First-principles data

Crystal & System & Method & Remark & Result \\
\hline
(101) surface of α-cristobalite SiO$_{2}$ with 4.9 Q³ silanols/nm² & band of the O-H stretch of hydrogen-bonded OH bonded to Si (the higher in wavenumber of 2 such; one mode per cell) at the reacting site after the step O-H* + Hf(MeCp)2Me(OMe) → O-Hf(MeCp)2(OMe)* + CH4, 1.6 nm² cell & DFT (PBEsol) & not checked against measurements; the product may have lower forms & IR intensity per cell with the field normal to the surface 550 km/mol \\
amorphous InGaZnO$_{4}$ & Zn atom (bonded to 4 O; 3.92 Å from the defect) at an O vacancy (charge 0; the missing O was bonded to 1 In and 3 Zn; nearest metals In at 1.6 Å, Zn at 1.8 Å, Zn at 2.2 Å, Zn at 2.6 Å and In at 3.2 Å) & r2SCAN meta-GGA & such values missed their lab check; a learned potential made the glass & C_Q (e²qQ/h) of ⁶⁷Zn 24.5 MHz; EFG asymmetry parameter η 0.06 \\
(2×2)-O_hcp/Ru(0001) at θ_O = 0.25 & C atom (bonded to 2 H and 2 C; one of 2 alike) of intact adsorbed BuSH, coverage 0.99 per nm² & RPBE ΔSCF on r2SCAN+rVV10 geometries & its lab check passed, but had no case like this; the hole is probably overscreened in this small cell & C 1s binding energy (referenced to the Fermi level, calibrated to one measured line) 284.81 eV \\
reaction Ni(cyclo[C(CHCH3)CHCHCHCH])(EtCp)* → Ni(EtCp)* + cyclo[C(CHCH3)CHCHCHCH]* on Ni/Si-terminated NiSi(111) & - & rev-vdW-DF2 & this method missed its lab check; the barrier may be far too high, as the path may not begin at the reactant's lowest pose & activation energy from the adsorbed reactant 0.51 eV \\
the reaction MoOBr3* → MoOBr2* + Br* on Mo(110) precovered with 8.9 C per nm² & 1.12 nm² cell & RPBE//rev-vdW-DF2 & the surface itself rearranges; an adsorbed state may be short-lived; the layer has a lower arrangement that the search missed; may include a further rebuilding of the surface & activation energy from the adsorbed reactant 0.00 eV \\
a free-standing (001) film of 6 cation layers cut from polar orthorhombic (Pca21) HfO2 & polar axis c, with 3 H2O taken up on each face and 1 × (H⁺ taken off on the positive face and H⁺ added on the negative face) per 26 Å² cell & r2SCAN+rVV10 & not checked against measurements & surface stress σ$_{s}$ parallel to the 5.01 Å side of the cell (+ tensile, − compressive) -0.12 N/m; surface stress f$_{⊥}$ (perpendicular to the 5.01 Å cell edge, positive for tension) -1.61 N/m; abs. shear surface stress (along the 5.01 Å cell axis) 0.48 N/m \\